DFT results

Task: estimate the DFT (PBEsol) result for WTiO4 (Cmmm) (+0.5% uniaxial strain along [001]).
Answer: mean atomic volume 10.8 Å³/atom

Q: What does vdW-DF2 give for 1T-HfSe2 ((0001) plane strained biaxially by +1%)?
A: The mean atomic volume is 28.4 Å³/atom.